Calculated properties

At the HSE06+D3 level, cinnabar-type mercury oxide (remark: without LO-TO splitting) shows a highest optical phonon frequency at Γ of 628 cm^-1.
According to HSE06, tetragonal Ca₂La₄Hf₂ON (#139) (remark: without LO-TO splitting) has a highest optical phonon frequency at Γ of 412 cm^-1.
At the r2SCAN level, orthorhombic HfTiCo₂W₂ intermetallic (#44) (remark: without LO-TO splitting) shows a highest optical phonon frequency at Γ of 312 cm^-1.
According to PBEsol, tetragonal TiCu₂Al₃ intermetallic (#123) (remark: without LO-TO splitting) has a highest optical phonon frequency at Γ of 316 cm^-1.